rhombohedral ordered In0.5Al0.5Sb [R3m, rhombohedral] by r²SCANh => calculated largest Eg near the Fermi energy 1.210 eV, calculated energy separation between the highest filled and lowest empty states 1.210 eV
monoclinic Al4Sc3YO12 [Pm, monoclinic] by HSE06 => bulk modulus K 224 GPa
phi-AgIn2 [I4/mcm], (100) surface, 10.2 Å film by HSE06 => work function 3.85 eV
pilsenite (Bi4Te3), Y incorporated on the Bi sublattice (6-fold site), 1 out of 16 by optB88-vdW => energy of substitution -3.12 eV